Simulation summary

Fe2MnPt3Ni2 [Pmmm] / DFT-PBE / net magnetization 1.50 μ_B/atom
Mg6CuMnO8 [P4/mmm] / PBE+U / maximum site-projected spin moment 4.420 Bohr magnetons
ordered MoS1.5Se0.5 [P3m1], +3% (0001) biaxial strain / DFT (LDA) (remark: doubtful: the gap is so narrow that the bands may be inverted) / effective mass of electrons 0.58 m_0
ordered Co2Si0.5Ge0.5 [P-6m2] / DFT-r2SCAN / density of states within about 0.2 eV of the Fermi energy 0.807 states/eV per atom
VSn2PtS8, two-dimensional (2D) nanosheet, +0.8% equibiaxial in-plane strain / DFT-PBEsol / vacuum work function 6.20 eV
ordered Ta0.375Nb0.625N [P3m1], under uniaxial strain of +0.5% in the [0001] direction / DFT-r2SCAN / a 2.946 Å / lattice parameter c 23.17 Å / mass density 10.68 g/cm³ / avg. NN distance r_NN 2.230 Å / shortest N–X distance (X in the first shell) 2.226 Å / longest N bond length in the first coordination shell 2.242 Å
ordered LuTa0.5Nb0.5O4 [C222], at 3 GPa / PET-OMAD-S+D3(BJ) (machine-learned potential) / V/N 13.9 A^3/atom
ordered HfGe0.5Si0.5O4 [I-4] / DFT-PBEsol / a 4.773 Å / lattice parameter c 10.41 Å / mass density 8.199 g/cm³ / avg. NN distance r_NN 1.783 Å
PbCaSb4O12 [P-31m], under uniaxial strain of +1% in the [1-100] direction / DFT-PBEsol / a 5.318 Å / lattice parameter c 10.36 Å / mass density 6.108 g/cm³ / avg. NN distance r_NN 2.050 Å / shortest Ca–X distance (X in the first shell) 2.394 Å / longest Ca bond length in the first coordination shell 2.403 Å
Co3Pt3Al2 [Fmmm] / DFT-PBEsol / mass density 13.07 g/cm³ / avg. NN distance r_NN 2.589 Å / a 7.167 Å / lattice parameter b 7.478 Å / lattice parameter c 7.738 Å / mean distance between the platinum site and the 12 closest atoms 2.639 Å
ordered GaAs0.75Sb0.25 [R3m] / DFT-r2SCAN / a 4.092 Å / lattice parameter c 40.13 Å / mass density 5.352 g/cm³ / avg. NN distance r_NN 2.474 Å / shortest As–X distance (X in the first shell) 2.447 Å / longest As bond length in the first coordination shell 2.491 Å
ordered GaTe0.5Se0.5, two-dimensional (2D) nanosheet, uniaxially strained by +2% along a shortest lattice vector / DFT-r2SCAN (remark: doubtful) / valence band maximum below the vacuum level 5.89 eV
HfWO4 [Pc], -1.6% biaxial strain in the (010) plane / DFT-PBE / longest Hf bond length in the first coordination shell 2.178 Å / perpendicular strain ε_⊥ along the (010) normal 1.529 %
InGa2Sb3 [C222] / DFT-r2SCAN (remark: without LO-TO splitting) / highest optical phonon frequency at Γ 213 cm⁻¹
BiAlSe2Te [R3m] / PBE+D3(BJ) / effective mass of electrons 0.23 m_0
TiCo2Al2 [I4/mmm], +2% biaxial strain in the (001) plane / DFT (LDA) / net magnetization 0.46 μ_B/atom